## CaNi3(CO3)4 [R32]
r2SCAN+U results
electron mass (in the ab plane): 5.6 m_e
electron mass (along c): 13 m_e

## Ba4HfTi3O12 [I4mm]
r2SCAN results
electron mass (in the ab plane): 0.52 m_e
electron mass (along c): 8.5 m_e

## Al2SnO4 [Ama2]
r2SCAN results
electron mass (along c): 0.70 m_e
electron mass (along a): 0.79 m_e
electron mass (along b): 1.7 m_e

## SmMo2SbO9 [C2/c]
r2SCAN results
electron mass (at 5° from [10−1]): 2.2 m_e
electron mass (at 8° from [101]): 3.3 m_e
electron mass (along b): 3.7 m_e